We ran DFT-HSE06 on cubic TiV2Mo(110) surface (F-43m, No. 216) (t_film = 6.5 Å) and found that its DOS within ~0.2 eV of EF is 0.882 states/eV per atom.

We ran DFT (LDA) on orthorhombic IrPdGe2 (Pmn21, No. 31) and found that its DOS within ~0.2 eV of EF is 0.193 states/eV per atom.

We ran DFT (LDA) on monoclinic Ti4CO5(100) surface (C2/m, No. 12) (t_film = 18.3 Å) and found that its DOS within ~0.2 eV of EF is 0.337 states/eV per atom.

We ran TASK on a two-dimensional crystal of monoclinic ZrTiSe2Te2 (P2/m, No. 10) (layer count 2) and found that its DOS within ~0.2 eV of EF is 0.156 states/eV per atom.

We ran optPBE-vdW on the (100) surface of Hf2B3 (Cmcm) (6.9 Å film) and found that its DOS within ~0.2 eV of EF is 0.541 states/eV per atom.

When rhombohedral YNi2Ga (R-3m, No. 166) is calculated with DFT-r2SCAN, the DOS within ~0.2 eV of EF is 0.584 states/eV per atom and the average Fermi velocity is 5.108 10⁵ m/s.

When orthorhombic SrLaAu3(001) surface (Cmcm, No. 63) (t_film = 9.1 Å) is calculated with DFT-PBEsol, the DOS within ~0.2 eV of EF is 0.678 states/eV per atom.

When double perovskite Sr2FeReO6 (I4/m, No. 87) is calculated with BLYP (remark: doubtful), the DOS within ~0.2 eV of EF is 0.247 states/eV per atom, the spin polarisation of the electronic states near the Fermi level is -96.75 % and the maximum atom-resolved spin moment is 3.569 μB.